DFT results

* Mo in Im-3m, interstitial H at the 1/2⟨111⟩ edge dislocation, Burgers vector 1/2⟨111⟩, line along ⟨112⟩, glide plane (110), one defect per 7.7 Å of line: DFT (PBEsol) distance from H to its nearest atom (in the bulk) 1.83 Å, Löwdin charge of H (in the bulk) -0.13 e
* SiC in P63mc, interstitial H at the Si core of the basal 90° Shockley partial, 4H polytype, Burgers vector 1/3⟨1-100⟩, line along ⟨11-20⟩, glide plane (0001), core structure: glide set, with the single-period reconstruction, one defect per 12.3 Å of line: r2SCAN meta-GGA distance from H to its nearest atom (at the core, charge +1) 1.48 Å, Löwdin charge of H (at the core, charge +1) -0.13 e, distance of its best site from the core's centre (charge +1) 2.5 Å, excess Voronoi volume of its best site in the clean core (charge +1) 2.8 %